Crystal, Theory, Remark, Energy difference ΔE with respect to the P-31m phase [meV/atom]
orthorhombic ditungsten carbide, PW91, doubtful: it includes the strain energy of another functional's geometry, -14.99